According to RPBE, K2Zn(CN)4 (Fd-3m) has an isotropic shear modulus of 4.67 GPa, an isotropic Young's modulus of 12.6 GPa, an isotropic Poisson's ratio of 0.350, an elastic constant C11 of 21.3 GPa, an elastic constant C12 of 10.4 GPa and an elastic constant C13 of 10.4 GPa.